Computed values

1. 3C-carborundum (F-43m, no. 216), cadmium on the carbon site (CdC), net charge +4 e: HSE06 (partly with r2SCAN force constants) + T-matrix (remark: not checked against measurements; the defect's scattering is probably a little low; a weak resonance can come from the cell's size; from a small supercell, whose images affect the defect strongly; rough, as an atom is too loosely held to be harmonic) phonon-scattering resonance frequency f_res 1.3 THz
2. zinc-blende boron monophosphide (F-43m, no. 216), antimony on the phosphorus site (SbP), charge-neutral: HSE06 (partly with r2SCAN force constants) + T-matrix (remark: not checked against measurements) phonon-scattering resonance frequency f_res 4.5 THz